Computed values

Q: What does r2SCAN+rVV10 give for the TaN/o-Hf0.5Zr0.5O2/TaN stack in short circuit ((001)-oriented Pca2_1 film, Ta-terminated (111) electrodes) (8 cation planes thick, ordered alloy, rock-salt TaN strained to fit the film, abrupt single-domain model, polarization counted from cubic fluorite, planes counted from the interface that the polarization points away from) (remark: not checked against measurements; an electrode reconstructed)?
A: The layer-resolved density of states at EF for cation layer 7 is 0.0080 per eV per cation and the layer-resolved density of states at EF for cation layer 8 is 0.19 per eV per cation.

Task: estimate the r2SCAN+rVV10 result for a shorted capacitor of wurtzite Zn0.67Mg0.33O (0001) between N-ended NbN(111) electrodes (8 cation planes thick, ordered alloy with zigzag chains of the rarer cation, rock-salt NbN strained to fit the film, abrupt single-domain model, planes counted from the interface that the polarization points away from) (remark: not checked against measurements; an electrode reconstructed).
Answer: layer-resolved density of states at EF for cation layer 7 0.00061 per eV per cation and layer-resolved density of states at EF for cation layer 8 0.0096 per eV per cation